DFT results

[SevenNet-0 (machine-learned potential)] Nb6Ni7 in R-3m: formation energy = -0.23 eV per atom
[PET-OMat-S (machine-learned potential)] ScInMnSe3 in Cmcm (remark: not the ground state): formation energy = -0.93 eV per atom
[LDA] MnHfAs2 in P-3m1, #164 (remark: doubtful: it includes the strain energy of another functional's geometry): formation energy = -0.53 eV per atom
[PBEsol] MnFe2Co in Pmm2, #25: formation energy = 0.06 eV per atom
[SevenNet-l3i5 (machine-learned potential)] BaMgGe in P213, #198: formation energy = -0.47 eV per atom
[LDA] RhCoZnAl in F-43m, #216 (remark: doubtful: it includes the strain energy of another functional's geometry): formation energy = -0.55 eV per atom
[SevenNet-l3i5 (machine-learned potential)] ScTi3Co4Ni4 in Cm, #8: formation energy = -0.39 eV per atom
[PBEsol] NaPoSe2 in I41/amd: formation energy = -0.53 eV per atom